Computed values

Ga2InP3 [P3m1] / DFT-r2SCAN / lattice parameter along the a axis: 3.959 angstrom / cell length c: 9.745 angstrom / theoretical density: 4.359 g/cm3 / mean nearest-neighbour distance: 2.386 angstrom / minimum distance from In to its nearest neighbors: 2.487 angstrom / maximum first-shell bond length around indium: 2.550 angstrom
RhCo [P-6m2] / DFT-PBE / DOS near EF (about ±0.2 eV): 1.123 states/eV per atom / average Fermi velocity: 3.545 10⁵ m/s / spin polarization near EF: -21.38 % / maximum site-projected spin moment: 1.937 Bohr magnetons
WS2, freestanding sheet, biaxial strain ε∥ = -2% / SevenNet-0+D3(BJ) (machine-learned potential) (remark: without LO-TO splitting) / ω_max(Γ): 423 cm^-1
CaSnCl4 [P4/nmm] / DFT (LDA) / electron band mass: 0.60 m0
SnGeO3 [C2/m], (001) plane strained biaxially by +0.75% / r²SCAN+rVV10 / volume per atom: 13.6 Å³ per atom
CO2 [C2/c] / DFT-PBEsol / lowest zone-center optical phonon frequency (negative if imaginary): -138.5 cm^-1 / average high-frequency dielectric constant: 3.276 / orientationally averaged refractive index in the long-wavelength limit: 1.810 [measured: CO2 (cubic): refractive index 1.4 (at 589 nm, solid CO2)]
Mo4IrPt2Ag [Pmm2] / DFT-r2SCAN / maximum first-shell bond length around iridium: 2.792 angstrom
GaVS4 [Cmcm], (001) plane strained biaxially by +0.8% / DFT-PBEsol / theoretical minimum direct energy gap: 0.590 eV